Task: estimate the DD-RSH-CAM result for the H_i defect in wurtzite CdS in P63mc, no. 186.
Answer: nearest-neighbour distance d_NN of H (neighbour: S), charge +1 1.34 angstrom and nearest-neighbour distance d_NN of H (neighbour: Cd), charge -1 2.09 angstrom

Task: estimate the r²SCAN+rVV10 result for an unsupported (111) nanosheet comprising 5 cationic layers of orthorhombic Pca21-Hf0.5Zr0.5O2 (polar axis c, Hf and Zr in alternate planes, with 1 × (3 O replaced by 2 N) on each face per 45 Å² cell) (remark: not checked against measurements).
Answer: relaxation of the metal-layer spacing d_1,2 compared with the bulk crystal (first layer on the positive side of the polarization) -3.4 %, relaxation of the metal-layer spacing d_2,3 compared with the bulk crystal (first layer on the positive side of the polarization) 1.6 %, relaxation of the metal-layer spacing d_3,4 compared with the bulk crystal (first layer on the positive side of the polarization) 0.9 % and relaxation of the metal-layer spacing d_4,5 compared with the bulk crystal (first layer on the positive side of the polarization) -2.9 %

Task: estimate the ωB97M-V//ωB97X-D3(BJ) result for the gas-phase dissociative ionization e⁻ + HfCp(OH)3 → HfCp(OH)2 + OH⁺ + 2 e⁻ (remark: not checked against measurements).
Answer: thermochemical threshold at 0 K 18.35 eV

Q: What does r²SCAN + Landauer transport give for Co substituting for Al at the Σ5 (310)[001] symmetric tilt grain boundary in CsCl-type NiAl (3.86 solute atoms per nm²) (remark: this method missed its lab check on pure metals' clean boundaries; the functionals differ widely on the added resistance; what a magnetic solute adds depends strongly on the functional; may not be converged)?
A: The segregation-induced change in GB specific resistance is 0.007 fΩ m², the area-specific resistance is 0.582 fΩ m², the mean reflection coefficient for electrons is 36.8 % and the Landauer–Büttiker conductance per unit area is 0.6321 ×10¹⁵ S/m².

Task: estimate the r²SCAN+rVV10 result for the α-PbO2-type polymorph of TiO2 with 1 Ba-for-Ti and 2 F-for-O substitutions in 8 f.u. (minimum-energy configuration among those examined, symmetry P1, at zero applied stress) (remark: not checked against measurements; the α-PbO2-type cell is partly reconstructed; the α-PbO2-type cell's phonons weren't tested).
Answer: smallest unit-cell parameter 4.928 angstrom, median of the lattice constants a, b and c 5.007 angstrom, length of the longest cell axis 6.049 angstrom, volume per f.u. 36.35 Å³ and maximum ionic displacement relative to the ideal sites 1.00 angstrom

Task: estimate the DFT-r2SCAN result for an O atom (bonded to 1 In, 2 Ga and 1 Zn; to 1 In, 1 Ga and 1 Zn without the defect; 2.94 Å from the defect) at interstitial H (charge -1; as H on metal; nearest metals In at 1.7 Å, Zn at 3.2 Å, Ga at 3.4 Å, Ga at 3.7 Å and Zn at 3.8 Å) in InGaZnO4 in a low-density amorphous state at 4.75 g/cm³ (remark: not checked against measurements; a learned potential made the glass; usually not the lowest form at this charge; without the cell's charged background, about 0.2 eV higher per unit of positive charge; with the core hole its sign may differ).
Answer: O 1s BE shift (initial state only) vs. mean O BE of the defect-free film -0.37 eV and defect-induced initial-state shift in the O 1s binding energy of the same atom -0.28 eV

Q: What does ωB97M-V/SMD//B3LYP-D4 with no outer waters give for the aqueous conversion of [Sr(NO3)(H2O)8]⁺ (capped square antiprismatic, singlet, ligand bound by 1 O) to [Sr(NO3)(H2O)6]⁺ (dodecahedral, singlet, ligand bound by 2 O) (balanced by liquid water; ligand, in any protonation state: nitrate) (remark: not checked against measurements)?
A: The ΔG°(25 °C) is -13.2 kJ/mol.

Q: What does RPBE-D3//r²SCAN+rVV10 give for atomic F adsorbed on Si0.5Ge0.5(100), with OH on each dimer's Si and H on its Ge, on alternate sides of the row (areal density of adsorbates: 0.82 nm⁻²) (remark: not checked against measurements; one random arrangement of the alloy; a bond of the surface opens)?
A: The ΔE_ads (negative means binding) is -4.08 eV and the adsorption energy referenced to half a gas-phase F2 molecule is -3.10 eV.

Task: estimate the LDA on r²SCAN+rVV10 geometries result for an La_Hf–V_O pair at the 180° domain wall lying in the (010) plane of the polar o-phase (Pca2₁) of HfO2 (unreversed tetragonal mode, in-register polar layers, q = +1, pair at nonpolar parent positions (0, 0, 0) and (-0.25, -0.25, -0.25), O site (CN = 3), A_DW = 53 Å² per pair) (remark: not checked against measurements; the defect's form is only metastable; uncorrected for its images' field, which can attract the wall; the defect changes its form as the wall passes).
Answer: magnitude of the energy change of the defect from one domain to the other 0.320 eV

Q: What does HSE06 on r²SCAN geometries give for an O atom (bonded to 3 Ga; 3.75 Å from the defect) at interstitial H (charge +1; as a hydroxyl; nearest metals Ga at 2.3 Å, Ga at 2.4 Å, Ga at 2.5 Å, Ga at 2.8 Å and Ga at 3.4 Å) in a-In-Ga-O (cation ratio In:Ga = 1:5) (remark: such values missed their lab check; a learned potential made the glass; includes a lasting rearrangement of the glass)?
A: The ¹⁷O quadrupolar coupling constant C_Q is 6.31 MHz.

Task: estimate the r²SCAN+rVV10 result for Hf0.5Zr0.5O2:Ge (polar orthorhombic, Pca2_1) with Ge on 3.12% of cation sites and 1.56% of O sites vacant, the vacancies uncompensated (stress-free, one SQS (Zr16Hf15GeO63), homogeneous switching, polar layers become spacers and spacers become polar) (remark: not checked against measurements).
Answer: energy of the switched state relative to the initial state, with the dopant sites unchanged 16.6 meV per formula unit and spontaneous polarization P_s (half the switched charge along c) 49.1 μC cm⁻²

Q: What does DFT-r2SCAN give for a Ga atom (bonded to 4 O; 3.43 Å from the defect) at interstitial H (charge +1; as a hydroxyl; nearest metals Zn at 2.5 Å, Zn at 2.7 Å, In at 2.7 Å, Zn at 2.7 Å and Ga at 2.8 Å) in amorphous indium gallium zinc oxide with an atomic ratio of In:Ga:Zn = 1:3:6 (remark: such values missed their lab check; a learned potential made the glass; includes a lasting rearrangement of the glass)?
A: The ⁷¹Ga NMR quadrupolar coupling parameter C_Q is 20.6 MHz and the asymmetry η_Q of the quadrupole coupling tensor is 0.36.